First-principles data

Crystal  Symmetry  System  Functional  Remark  Result
cubic diamond (C)  -  Moᵢ, charge state q = 0  PBEsol (partly with r2SCAN force constants) + T-matrix  not checked against measurements; from a small supercell, whose images affect the defect strongly  lowest frequency of resonant phonon scattering, identified from phase shifts, sharp or broad 6.8 THz
4H-SiC  P63mc  Be on Si's site next to vanadium (V, which isn't a vacancy) on Si's site, 4H polytype, charge -2, spin 1/2, on the hexagonal site of Si and the quasi-cubic site of Si, about Cs symmetry, nucleus: C with 2 Si at 1.83 Å, 1 V at 1.85 Å and 1 Be at 1.96 Å, 1.85 Å from the atom with the most spin  HSE06  -  A(¹³C) principal value (smallest in magnitude) -21.4 MHz; ¹³C hyperfine principal value A2 (intermediate in magnitude) -21.6 MHz; largest-magnitude principal component of the carbon-13 HFC tensor -31.3 MHz; core-polarization contribution to the ¹³C isotropic hyperfine coupling constant 9.30 MHz